Computed values

Compound & Symmetry & System & Theory & Remark & Static ε$_r$ & experiment \\
\hline
RbAu$_3$Se$_2$ & No. 164 & +1.2% biaxial strain in the (0001) plane & DFT-PBEsol & - & 11 & - \\
cubic Cs$_3$AlF$_6$ & - & -0.5% uniaxial strain along [110] & DFT-r2SCAN & - & 9 & - \\
Janus SnSSe & P3m1 & - & PBE+D3(BJ) & doubtful & 18 & - \\
TiO$_2$ & No. 227 & +3% biaxial strain in the (001) plane & DFT-PBE & - & 8 & unstrained TiO2 (rutile, P42/mnm): static permittivity 173 (single crystal, along the principal crystal axis) \\
defect chalcopyrite CdIn$_2$Te$_4$ & No. 82 & -0.8% uniaxial strain along [001] & DFT-PBEsol & doubtful & 13 & - \\
GaAlN2 & P3m1 & -2.25% uniaxial strain along [11-20] & DFT (LDA) & - & 9 & - \\
CuAg$_2$TeS$_3$Cl & No. 8 & - & DFT-PBE & doubtful & 12 & - \\
antiperovskite Na$_3$OI & - & -2.4% biaxial strain in the (001) plane & DFT-PBE & - & 8 & - \\
wurtzite CdS & P63mc & +0.75% biaxial strain in the (0001) plane & DFT-PBE & doubtful & 10 & unstrained CdS (hexagonal, P63mc): static permittivity 8.9 (single crystal) \\
ordered Hf$_{0.5}$Zr$_{0.5}$S$_2$ & No. 164 & - & PBE+D3(BJ) & - & 34 & - \\
γ-AgI & - & started as zinc blende & PBE+D3(BJ) & - & 7 & static permittivity 7 (zinc blende) \\
t-ZrO$_2$ & - & - & DFT-PBEsol & - & 50 & static permittivity 26 (tetragonal, ceramic, 298 K, at 100 kHz) \\
ordered ZnTe$_{0.5}$Se$_{0.5}$ & No. 115 & +1% biaxial strain in the (100) plane & DFT-PBE & doubtful & 12 & - \\
In3AlP3As & P3m1 & - & DFT-PBEsol & doubtful: the k-mesh, or the interpolation on it, may be too coarse & 14 & - \\
LiPF$_6$ & No. 148 & +2% biaxial strain in the (0001) plane & DFT-PBE & - & 7 & - \\
RbCl & No. 225 & on the lattice of KCl & DFT-PBEsol & - & 4 & unstrained RbCl (NaCl type, Fm-3m): static permittivity 5 \\
orthorhombic ZnCl$_2$ & - & - & PBE+D3(BJ) & - & 6 & - \\
cotunnite HfO$_2$ & - & -1% biaxial strain in the (010) plane & DFT-PBE & - & 27 & HfO2 (phase not stated): static permittivity 25 (gate dielectric) \\
wurtzite BeO & - & +3% uniaxial strain along [11-20], other dimensions held & DFT-PBEsol & - & 7 & unstrained BeO (P63mc): static permittivity 6.7 (at 10 GHz) \\
15R-SiC & No. 160 & +0.5% biaxial strain in the (0001) plane & DFT-PBEsol & - & 11 & unstrained SiC (15R, R3m): static permittivity 9.7 (in the basal plane) \\
HfSiC$_2$ & No. 156 & - & DFT-r2SCAN & doubtful & 16 & - \\
cubic perovskite SrTiO$_3$ & - & at 5 GPa & DFT-PBEsol & - & 395 & SrTiO3 (Pm-3m) at ambient pressure: static permittivity 300 (microwave) \\
Pb2ZrTiO6 & Pmm2 & - & DFT-PBE & - & 142 & PbZr0.5Ti0.5O3 (alloy): static permittivity 625 (bulk ceramic) \\
β-Si$_3$N$_4$ & No. 176 & - & DFT-PBE & - & 8 & static permittivity 9.12 (β, at 10 GHz) \\